Crystal  System  Theory  Remark  Oxygen-17 quadrupolar coupling C_Q [MHz]  η_Q
amorphous oxide of Ga and Zn in the atomic ratio 5:1  O atom (neighbours Ga at 1.94 Å (which has 3 O), Zn at 2.01 Å (4 O), Ga at 2.03 Å (4 O), Ga at 2.05 Å (5 O); 2.3 Å from the defect) at an O vacancy (charge 0; the missing O was bonded to 3 Ga; nearest metals Ga at 1.5 Å, Ga at 1.6 Å, Ga at 2.1 Å, Ga at 3.6 Å and Ga at 3.7 Å)  LAK on r2SCAN geometries  such values missed their lab check; a learned potential made the glass; the sign means little, as η is near 1  -1.87  0.90
amorphous InGaZnO₄  O atom (neighbours Zn at 2.01 Å (which has 4 O), In at 2.12 Å (5 O), In at 2.15 Å (5 O), Ga at 2.19 Å (4 O); 3.83 Å from the defect) at an O vacancy holding one H (charge -1; as H on metal; the missing O was bonded to 2 In and 1 Zn; nearest metals In at 1.8 Å, In at 1.9 Å, Zn at 2.2 Å, Ga at 2.8 Å and Ga at 3.0 Å)  HSE06 on r2SCAN geometries  such values missed their lab check; a learned potential made the glass; the structure isn't a minimum in HSE06; it may ionize in a larger cell; metals trap two of the electrons, and in HSE06 such forms are almost never as stable as charge +1  2.84  0.15